Simulation summary

compound	system	functional	remark	result
hydrogenated amorphous silicon carbonitride (a-SiCN:H, 39 at.% H, Si36N22C28H54 cell)	reaction Si-C + H2S → Si-SH + H-C of one molecule with one Si-C bond, single site chosen for a low-energy transition state: bond length 1.92 Å, Si under attack with 2 N and 2 C neighbors, departing C with 1 H and 3 Si neighbors and angles to the bond of 93°, 102° and 146°	PBE0-D3(BJ) on r2SCAN+rVV10 geometries	the glass is a bond-switching model	calculated band gap at Γ of the host cell before the molecule is added 5.49 eV; calculated supercell band gap at Γ with the unreacted molecule nearby 5.52 eV; calculated E_g(Γ) of the product cell 5.32 eV
fluorosilicate glass (SiOF) with 7% F (modelled as Si36F8O68)	reaction Si-O + H2 → Si-H + H-O of one molecule with one Si-O bond, at one 1.62 Å bond picked as typical, with the attacked Si bonded to 4 O, and the leaving O to 2 Si at an angle of 142° to the bond	PBE0-D3(BJ) on r2SCAN+rVV10 geometries	the glass is a bond-switching model	calculated band gap at Γ of the host cell before the molecule is added 8.47 eV; calculated supercell band gap at Γ with the unreacted molecule nearby 8.51 eV; calculated zone-center band gap of the transition-state supercell 7.50 eV; calculated E_g(Γ) of the product cell 8.30 eV
a-HfAl2O5	reaction Hf-O + H2O → Hf-OH + H-O of one molecule with one Hf-O bond, at one 3.89 Å bond picked for a low transition state and for a low product, with the attacked Hf bonded to 6 O, and the leaving O to 1 Al and 2 Hf at angles of 64°, 67° and 134° to the bond	r2SCAN+rVV10	a learned potential made the glass	calculated band gap at Γ of the host cell before the molecule is added 4.42 eV; calculated supercell band gap at Γ with the unreacted molecule nearby 4.64 eV
a-AlN	reaction Al-N + H2 → Al-H + H-N of one molecule with one Al-N bond, at one 2.06 Å bond picked as typical, with the attacked Al bonded to 4 N, and the leaving N to 5 Al at angles of 90°, 96°, 110° and 154° to the bond	PBE0-D3(BJ) on r2SCAN+rVV10 geometries	a learned potential made the glass	calculated band gap at Γ of the host cell before the molecule is added 4.14 eV
porous organosilicate glass (SiCOH) with two methyl groups to three Si (modelled as Si27C18O45H54)	reaction Si-O + NH3 → Si-NH2 + H-O of one molecule with one Si-O bond, at one 1.62 Å bond picked as typical, with the attacked Si bonded to 3 O and 1 C, and the leaving O to 2 Si at an angle of 152° to the bond	PBE0-D3(BJ) on r2SCAN+rVV10 geometries	the glass is a bond-switching model	calculated band gap at Γ of the host cell before the molecule is added 7.77 eV; calculated supercell band gap at Γ with the unreacted molecule nearby 6.59 eV; calculated zone-center band gap of the transition-state supercell 6.87 eV; calculated E_g(Γ) of the product cell 7.19 eV
methyl-terminated OSG (SiCOH) with Me/Si = 1.0 (Si22C22O33H66 cell)	reaction Si-CH3 + H2 → Si-H + CH4 of one molecule with one Si-CH3 bond, single site chosen for a low-energy transition state: bond length 1.86 Å, Si under attack with 2 O and 2 C neighbors, departing C with 3 H and 1 Si neighbors and angles to the bond of 110°, 111° and 112°	PBE0-D3(BJ) on r2SCAN+rVV10 geometries	the glass is a bond-switching model	calculated band gap at Γ of the host cell before the molecule is added 7.65 eV; calculated supercell band gap at Γ with the unreacted molecule nearby 7.72 eV; calculated zone-center band gap of the transition-state supercell 6.35 eV; calculated E_g(Γ) of the product cell 7.90 eV
H-containing amorphous SiBCN (8 at.% H, simulated as Si28B24N54C8H10)	reaction Si-N + NH3 → Si-NH2 + H-N of one molecule with one Si-N bond, at one representative 1.74 Å Si–N bond, attacked Si coordinated by 4 N, leaving N by 1 B and 2 Si at 116° and 121° to that bond	PBE0-D3(BJ) on r2SCAN+rVV10 geometries	the glass is a bond-switching model; this glass's gap and easiest reactions may be those of defects; the attacked bond doesn't fully break	calculated zone-center band gap of the transition-state supercell 4.19 eV; calculated E_g(Γ) of the product cell 4.08 eV
hydrogenated amorphous silicon carbide (SiC:H) with 42% H (modelled as Si40C44H60)	reaction Si-Si + HCl → Si-Cl + H-Si of one molecule with one Si-Si bond, at one 2.28 Å bond picked for a low transition state, with the attacked Si bonded to 2 C and 2 Si, and the leaving Si to 3 C and 1 Si at angles of 103°, 112° and 117° to the bond	PBE0-D3(BJ) on r2SCAN+rVV10 geometries	the glass is a bond-switching model	calculated band gap at Γ of the host cell before the molecule is added 4.35 eV; calculated supercell band gap at Γ with the unreacted molecule nearby 4.30 eV; calculated zone-center band gap of the transition-state supercell 4.39 eV; calculated E_g(Γ) of the product cell 4.41 eV
a-Ta2O5	reaction Ta-O + NH3 → Ta-NH2 + H-O of one molecule with one Ta-O bond, one scissile bond of 2.04 Å selected for a low-lying transition state, with 6 O around the target Ta and 2 Ta around the leaving O, whose other bond is at 159° to it	PBE0-D3(BJ) on r2SCAN+rVV10 geometries	a learned potential made the glass; the attacked bond doesn't fully break	calculated E_g(Γ) of the product cell 5.51 eV
a-HfO2	reaction Hf-O + CH3OH → Hf-OCH3 + H-O of one molecule with one Hf-O bond, single representative site, r(Hf–O) = 2.17 Å, 7 O on the attacked Hf, 4 Hf on the leaving O, angles to the bond 101°/106°/130°	PBE0-D3(BJ) on r2SCAN+rVV10 geometries	a learned potential made the glass; the attacked bond doesn't fully break	calculated E_g(Γ) of the product cell 5.83 eV
a-Na2Si2O5	reaction Na-O + H2O → Na-OH + H-O of one molecule with one Na-O bond, for cleavage of one typical Na–O bond of length 2.2 Å, Na center bound to 6 O, departing O bound to 1 Si and 3 Na, angles at O of 93°, 103° and 124° to the bond	PBE0-D3(BJ) on r2SCAN+rVV10 geometries	a learned potential made the glass; the attacked bond doesn't fully break	calculated zone-center band gap of the transition-state supercell 5.83 eV; calculated E_g(Γ) of the product cell 5.69 eV
a-Hf2Si2O5N2	reaction Si-N + NH3 → Si-NH2 + H-N of one molecule with one Si-N bond, one representative 1.7 Å bond, attacked Si coordinated by 2 O and 2 N, leaving N by 3 Si at 122° and 123° to that bond	PBE0-D3(BJ) on r2SCAN+rVV10 geometries	a learned potential made the glass	calculated band gap at Γ of the host cell before the molecule is added 4.85 eV; calculated supercell band gap at Γ with the unreacted molecule nearby 4.86 eV
phosphosilicate glass (PSG) with P:Si = 1:8 (Si32P4O74 model)	reaction P-O + NH3 → P-NH2 + H-O of one molecule with one P-O bond, for cleavage of one typical 1.55 Å bond between the P under attack (bound to 4 O) and the departing O (bound to 1 P and 1 Si, bond angle 147°)	PBE0-D3(BJ) on r2SCAN+rVV10 geometries	the glass is a bond-switching model	calculated band gap at Γ of the host cell before the molecule is added 7.79 eV; calculated supercell band gap at Γ with the unreacted molecule nearby 6.67 eV; calculated zone-center band gap of the transition-state supercell 6.56 eV; calculated E_g(Γ) of the product cell 6.78 eV
organosilicate glass (SiCOH) with CH2 as a quarter of its bridges (modelled as Si32C16O48H32)	reaction Si-C + NH3 → Si-NH2 + H-C of one molecule with one Si-C bond, at one 1.87 Å bond picked as typical, with the attacked Si bonded to 2 O and 2 C, and the leaving C to 2 H and 2 Si at angles of 109°, 110° and 111° to the bond	PBE0-D3(BJ) on r2SCAN+rVV10 geometries	the glass is a bond-switching model	calculated band gap at Γ of the host cell before the molecule is added 7.17 eV; calculated supercell band gap at Γ with the unreacted molecule nearby 7.10 eV; calculated zone-center band gap of the transition-state supercell 5.69 eV; calculated E_g(Γ) of the product cell 6.67 eV
amorphous TiSi2O6	reaction Ti-O + H2O → Ti-OH + H-O of one molecule with one Ti-O bond, at one 1.8 Å bond picked as typical, with the attacked Ti bonded to 5 O, and the leaving O to 1 Si and 1 Ti at an angle of 123° to the bond	PBE0-D3(BJ) on r2SCAN+rVV10 geometries	a learned potential made the glass; the attacked bond doesn't fully break	calculated E_g(Γ) of the product cell 5.69 eV
amorphous SiO2	reaction Si-O + H2O → Si-OH + H-O of one molecule with one Si-O bond, at one 1.62 Å bond picked as typical, with the attacked Si bonded to 4 O, and the leaving O to 2 Si at an angle of 128° to the bond	PBE0-D3(BJ) on r2SCAN+rVV10 geometries	a learned potential made the glass	calculated band gap at Γ of the host cell before the molecule is added 8.25 eV; calculated supercell band gap at Γ with the unreacted molecule nearby 7.68 eV; calculated zone-center band gap of the transition-state supercell 8.21 eV; calculated E_g(Γ) of the product cell 8.12 eV
a-Al3O3N	reaction Al-O + H2O → Al-OH + H-O of one molecule with one Al-O bond, attack at Al bearing 2 O and 2 N, one 1.79 Å bond chosen as representative, leaving O attached to 3 Al with its other bonds 89° and 131° from it	PBE0-D3(BJ) on r2SCAN+rVV10 geometries	a learned potential made the glass	calculated band gap at Γ of the host cell before the molecule is added 5.47 eV; calculated supercell band gap at Γ with the unreacted molecule nearby 5.38 eV
a-Y2O3	reaction Y-O + HF → Y-F + H-O of one molecule with one Y-O bond, one bond selected for low E_TS, r = 2.32 Å, CN(attacked Y) = 6 O, CN(leaving O) = 3 Y, θ(Y–O–Y) = 96° and 131° relative to the bond	PBE0-D3(BJ) on r2SCAN+rVV10 geometries	a learned potential made the glass; the molecule falls apart with no barrier	calculated E_g(Γ) of the product cell 6.06 eV
hydrogenated amorphous silicon, with 10% H (modelled as H12Si108)	reaction Si-Si + NH3 → Si-NH2 + H-Si of one molecule with one Si-Si bond, at one 2.45 Å bond picked for a low product, with the attacked Si bonded to 1 H and 3 Si, and the leaving Si to 4 Si at angles of 109°, 119° and 122° to the bond	PBE0-D3(BJ) on r2SCAN+rVV10 geometries	a learned potential made the glass; the highest of 2 saddles	calculated zone-center band gap of the transition-state supercell 2.13 eV
amorphous hydrogenated silicon-rich nitride (SiN:H) with 13 atomic percent hydrogen (simulation cell Si52N56H16)	reaction Si-H + HF → Si-F + H2 of one molecule with one Si-H bond, at one 1.48 Å bond picked as typical, with the attacked Si bonded to 1 H, 2 N and 1 Si, and the leaving H to 1 Si	PBE0-D3(BJ) on r2SCAN+rVV10 geometries	the glass is a bond-switching model	calculated band gap at Γ of the host cell before the molecule is added 4.09 eV; calculated supercell band gap at Γ with the unreacted molecule nearby 4.07 eV; calculated zone-center band gap of the transition-state supercell 4.07 eV; calculated E_g(Γ) of the product cell 4.14 eV
a-Al2SiO5	reaction Si-O + H2O → Si-OH + H-O of one molecule with one Si-O bond, at a representative 1.66 Å Si–O bond, with the attacked Si coordinated by 4 O, and the leaving O by 1 Si and 2 Al at 106° and 116° to that bond	PBE0-D3(BJ) on r2SCAN+rVV10 geometries	a learned potential made the glass	calculated band gap at Γ of the host cell before the molecule is added 6.51 eV; calculated supercell band gap at Γ with the unreacted molecule nearby 6.54 eV
a-SiOₓ (x = 1.75, Si40O70 model)	reaction Si-O + H2O → Si-OH + H-O of one molecule with one Si-O bond, one typical bond, r = 1.63 Å, θ(Si–O–Si) = 139°, nearest neighbors of attacked Si: 4 O, of leaving O: 2 Si	PBE0-D3(BJ) on r2SCAN+rVV10 geometries	the glass is a bond-switching model	calculated band gap at Γ of the host cell before the molecule is added 6.37 eV; calculated supercell band gap at Γ with the unreacted molecule nearby 6.37 eV; calculated E_g(Γ) of the product cell 6.50 eV
hydrogenated amorphous silicon carbonitride (a-SiCN:H, 21 at.% H, Si46N32C26H28 cell)	reaction Si-C + HF → Si-F + H-C of one molecule with one Si-C bond, r(Si–C) = 1.96 Å, one bond selected for low E_TS, attacked Si CN = 1 (N) + 3 (C), leaving C CN = 4 (Si), θ(Si–C–Si) = 85°/110°/132° to this bond	PBE0-D3(BJ) on r2SCAN+rVV10 geometries	the glass is a bond-switching model; this glass's gap and easiest reactions may be those of defects	calculated band gap at Γ of the host cell before the molecule is added 4.64 eV; calculated supercell band gap at Γ with the unreacted molecule nearby 4.61 eV; calculated zone-center band gap of the transition-state supercell 4.75 eV; calculated E_g(Γ) of the product cell 4.56 eV
a-Al2O3	reaction Al-O + CH3OH → Al-OCH3 + H-O of one molecule with one Al-O bond, for one representative 1.77 Å Al–O bond, attacked Al coordinated by 5 O, leaving O by 3 Al, at 127° and 130° to the breaking bond	PBE0-D3(BJ) on r2SCAN+rVV10 geometries	a learned potential made the glass	calculated band gap at Γ of the host cell before the molecule is added 6.29 eV
Si30C10O55H30 model of organosilicate glass (SiCOH) with a methyl-to-silicon ratio of 1:3	reaction Si-O + HF → Si-F + H-O of one molecule with one Si-O bond, one typical bond, r = 1.6 Å, θ(Si–O–Si) = 164°, nearest neighbors of attacked Si: 4 O, of leaving O: 2 Si	PBE0-D3(BJ) on r2SCAN+rVV10 geometries	the glass is a bond-switching model	calculated band gap at Γ of the host cell before the molecule is added 8.00 eV; calculated supercell band gap at Γ with the unreacted molecule nearby 8.08 eV; calculated E_g(Γ) of the product cell 7.81 eV
a-SiO2 with OH:Si = 1:6 (Si36O75H6 cell)	reaction Si-O + NH3 → Si-NH2 + H-O of one molecule with one Si-O bond, one typical bond, r = 1.61 Å, θ(Si–O–Si) = 156°, nearest neighbors of attacked Si: 4 O, of leaving O: 2 Si	r2SCAN+rVV10	the glass is a bond-switching model	calculated band gap at Γ of the host cell before the molecule is added 6.12 eV; calculated supercell band gap at Γ with the unreacted molecule nearby 4.50 eV; calculated zone-center band gap of the transition-state supercell 5.34 eV; calculated E_g(Γ) of the product cell 5.39 eV
non-crystalline silicon oxycarbide containing 9 atom % C but no H (simulation cell Si42C10O64)	reaction Si-O + HF → Si-F + H-O of one molecule with one Si-O bond, one 1.68 Å bond chosen for a low-energy final state, first coordination shell 3 O + 1 C around the attacked Si and 2 Si around the leaving O, whose bond angle is 125°	PBE0-D3(BJ) on r2SCAN+rVV10 geometries	the glass is a bond-switching model	calculated band gap at Γ of the host cell before the molecule is added 7.16 eV; calculated supercell band gap at Γ with the unreacted molecule nearby 7.08 eV; calculated zone-center band gap of the transition-state supercell 7.14 eV; calculated E_g(Γ) of the product cell 7.40 eV
amorphous GeS2	reaction Ge-S + HF → Ge-F + H-S of one molecule with one Ge-S bond, at one 2.23 Å bond picked as typical, with the attacked Ge bonded to 4 S, and the leaving S to 2 Ge at an angle of 109° to the bond	PBE0-D3(BJ) on r2SCAN+rVV10 geometries	a learned potential made the glass	calculated band gap at Γ of the host cell before the molecule is added 2.79 eV; calculated supercell band gap at Γ with the unreacted molecule nearby 2.72 eV; calculated zone-center band gap of the transition-state supercell 2.83 eV; calculated E_g(Γ) of the product cell 2.78 eV
amorphous SiOCN with 11% H (modelled as Si40O40N18C10H14)	reaction Si-C + H2 → Si-H + H-C of one molecule with one Si-C bond, at one 1.83 Å bond picked as typical, with the attacked Si bonded to 1 O, 1 N and 2 C, and the leaving C to 4 Si at angles of 105°, 107° and 117° to the bond	r2SCAN+rVV10	the glass is a bond-switching model	calculated band gap at Γ of the host cell before the molecule is added 4.89 eV; calculated supercell band gap at Γ with the unreacted molecule nearby 4.94 eV; calculated zone-center band gap of the transition-state supercell 4.44 eV; calculated E_g(Γ) of the product cell 4.96 eV
hydrogenated amorphous silicon nitride (SiN:H) with 20% H (modelled as Si44N62H26)	reaction Si-N + CH3OH → Si-OCH3 + H-N of one molecule with one Si-N bond, at one 1.76 Å bond picked as typical, with the attacked Si bonded to 4 N, and the leaving N to 1 H and 2 Si at angles of 103° and 121° to the bond	PBE0-D3(BJ) on r2SCAN+rVV10 geometries	the glass is a bond-switching model; the attacked bond doesn't fully break	calculated zone-center band gap of the transition-state supercell 5.97 eV; calculated E_g(Γ) of the product cell 5.87 eV
BPSG dielectric containing three boron and two phosphorus atoms per 14 silicon atoms (represented by Si28B6P4O75)	reaction P-O + HF → P-F + H-O of one molecule with one P-O bond, for cleavage of one typical 1.56 Å bond between the P under attack (bound to 4 O) and the departing O (bound to 1 P and 1 Si, bond angle 134°)	PBE0-D3(BJ) on r2SCAN+rVV10 geometries	the glass is a bond-switching model; the highest of 2 saddles; the H passes by way of another atom; a higher saddle may lie on the way	calculated zone-center band gap of the transition-state supercell 7.88 eV
a-As2Se3	reaction As-As + H2O → As-OH + H-As of one molecule with one As-As bond, at one 2.57 Å bond picked as typical, with the attacked As bonded to 2 Se and 1 As, and the leaving As to 2 Se and 1 As at angles of 96° and 97° to the bond	PBE0-D3(BJ) on r2SCAN+rVV10 geometries	a learned potential made the glass; the highest of 2 saddles; a higher saddle may lie on the way	calculated zone-center band gap of the transition-state supercell 2.56 eV